We ran PET-OMat-S (machine-learned potential) on a neutral Ar interstitial in Mg12AuIn3 [P4/mmm] (32-atom cell, from the pure elements) and found that its energy of formation is 3.1 eV.

When UCs2I6 [Fm-3m] is calculated with DFT (PBEsol) (remark: doubtful), the DOS within ~0.4 eV of E$_F$ is 0.910 states/eV per atom and the spin polarization P close to the Fermi level is 99.69 %.

When a (100)-oriented surface of Co$_3$Pd [I4/mmm] (5.4 Å thick film) is calculated with DFT (PBEsol), the work function φ is 4.9 eV.

When Ag substituting for Pb (site 2 of 3) in MgPb3SnS5 [Cm] (1 in 9) is calculated with r²SCAN+rVV10, the calculated largest eigenvalue gap in the neighborhood of the Fermi level is 0.520 eV and the calculated energy separation between the highest filled and lowest empty states is 0.000 eV.

When a (100)-oriented surface of CaMnF$_6$ [C2/m] (11.7 Å thick film) is calculated with HSE06 hybrid DFT, the ⟨d$_{NN}$⟩ is 1.849 angstrom, the film thickness measured between the outermost atomic centers is 11.50 angstrom and the closest atom–atom distance is 1.729 angstrom.

We ran HSE06+D3(BJ) on a two-dimensional structure of Bi$_2$Sb$_4$Se$_3$Te$_6$ [Cm] (1 monolayer) (remark: doubtful: it includes the strain energy of another functional's geometry) and found that its enthalpy of formation is -0.1 eV atom⁻¹.

We ran HSE06+D3 on the Te$_\text{Si}$ defect in orthorhombic SiS$_2$ (1 out of 16) and found that its calculated largest eigenvalue gap in the neighborhood of the Fermi level is 3.247 eV and its calculated energy separation between the highest filled and lowest empty states is 3.247 eV.

We ran DFT (PBEsol) on the V$_\text{Ni}^{×}$ defect in TiNiGe [P4/nmm] (24-atom supercell, referenced to the pure elements) and found that its energy of formation is 1.6 eV.

We ran PET-MAD-S 1.6 (machine-learned potential) on Pt$_2$Pd$_3$Cu [P4/mmm] (remark: without LO-TO splitting) and found that its highest phonon wavenumber at q = 0 (without LO–TO splitting) is 226 cm^-1.

We ran DFT (PBEsol) on Ac$_4$O$_4$BrCl$_3$ [I4mm] and found that its polycrystalline transverse sound velocity is 2.109 km/s and its θ$_D$^el is 253.0 K.

When a (10$\bar{1}$1)-oriented surface of RuIr$_4$ [R$\bar{3}$m] (9.3 Å thick film) is calculated with HSE06 hybrid DFT, the calculated energy band gap is 0.0 eV.

We ran r2SCAN meta-GGA on the Be$_\text{Mg}$ defect (4-fold site) in CaMg$_2$PBi [P3m1] (1 out of 18) and found that its a is 4.466 angstrom, its cell parameter along the c axis is 7.322 angstrom, its mean dopant–neighbour distance over the 4 closest atoms is 2.557 angstrom and its volumetric strain based on volume per atom is -1.308 %.

We ran r2SCAN meta-GGA on a (10$\bar{1}$0)-oriented surface of YAuO$_2$ [R$\bar{3}$m] (10.2 Å thick film) and found that its surface energy is 1.9 J/m².

We ran r2SCAN meta-GGA on a (110)-oriented surface of Cr$_3$C$_2$ [Cmcm] (5.3 Å thick film) and found that its work function φ is 4.3 eV.

We ran mBEEF on Bi substituting for Sb in In4GaP3Sb2 [F222] (1 in 6) (remark: doubtful: it includes the strain energy of another functional's geometry) and found that its ΔE$_{sub}$ is 0.4 eV.

When the Na$_\text{Ca}$ defect in titanite-type CaGe$_2$O$_5$ [C2/c] (1 out of 4) is calculated with HISS (remark: doubtful), the calculated largest eigenvalue gap in the neighborhood of the Fermi level is 3.507 eV.